Computed values

When an O atom (bonded to 1 In and 2 Ga; 3.80 Å from the defect) at an O vacancy (charge 0; the missing O was bonded to 3 In and 1 Ga; nearest metals In at 1.7 Å, In at 2.2 Å, Ga at 2.2 Å, In at 2.3 Å and Ga at 3.5 Å) in glassy InGaZnO4 is calculated with r2SCAN (remark: such values missed their lab check; a learned potential made the glass; it may ionize in a larger cell), the quadrupole coupling C_Q of ¹⁷O is 5.22 MHz and the field-gradient asymmetry η is 0.04.